| Formula | Space group | Functional | Result |
|---|---|---|---|
| Pd$_8$GeBi$_2$ | Immm | r2SCAN | density of states at the Fermi level with spin-orbit coupling 0.42 per eV per atom |
| Ni$_5$Au | Cmmm | r2SCAN | density of states at the Fermi level with spin-orbit coupling 1.37 per eV per atom |
| TaFeB$_4$ | P6/mmm | r2SCAN | density of states at the Fermi level with spin-orbit coupling 0.20 per eV per atom; E$_{coh}$ (SOC) 6.50 eV/atom |
| Hf$_3$Cu$_4$Ge$_4$ | Immm | r2SCAN | density of states at the Fermi level with spin-orbit coupling 0.41 per eV per atom |